Calculated properties

CoPd (0 0 1) surface (space group C2/m), 13.1 Å thick layer
functional: DFT (r2SCAN)
calculated band gap: 0.00 eV
lab value: bulk Pd0.5Co0.5 (alloy): band gap 0 eV (metallic, no gap)